Computed values

Compound & Symmetry & Method & Pressure derivative of the band gap [meV/GPa] & Calculated band-gap deformation potential dE_g/d ln V [eV] & Calculated volume deformation potential of the minimum direct band gap [eV] & K [GPa] \\
\hline
MgScInBr6 & P312 & r2SCAN+rVV10 & -313 & 5.43 & 5.53 & 17.4 \\